Q: What does r2SCAN+rVV10 and r2SCAN give for MgGaAlTe3Se in P1 (remark: signs depend on the cell's orientation)?
A: The piezoelectric strain coefficient (d31) is -0.8 pC/N, the piezoelectric strain coefficient (d32) is 0.9 pC/N, the piezoelectric strain coefficient (d33) is 0.0 pC/N, the piezoelectric strain coefficient (d34) is -1.1 pC/N, the piezoelectric strain coefficient (d35) is -0.8 pC/N and the piezoelectric strain coefficient (d36) is 5.9 pC/N.

Q: What does r2SCAN+U and HSE06 give for tetragonal BiNiTaO6 in P42nm (remark: signs depend on the cell's orientation)?
A: The piezoelectric strain coefficient (d15) is -10.3 pC/N, the piezoelectric strain coefficient (d31) is -2.3 pC/N and the piezoelectric strain coefficient (d33) is 1.6 pC/N.

Task: estimate the r2SCAN+rVV10 and r2SCAN result for monoclinic AgCd2GaSe2S2 in Cm (remark: signs depend on the cell's orientation).
Answer: piezoelectric strain coefficient (d31) -7.0 pC/N, piezoelectric strain coefficient (d32) -4.7 pC/N, piezoelectric strain coefficient (d33) 10.1 pC/N and piezoelectric strain coefficient (d35) 0.0 pC/N

Q: What does r²SCAN give for orthorhombic Ga3PSe3 in Pmn21 (remark: signs depend on the cell's orientation)?
A: The piezoelectric strain coefficient (d15) is 6.2 pC/N, the piezoelectric strain coefficient (d24) is 5.4 pC/N, the piezoelectric strain coefficient (d31) is 1.3 pC/N, the piezoelectric strain coefficient (d32) is 0.8 pC/N and the piezoelectric strain coefficient (d33) is -0.5 pC/N.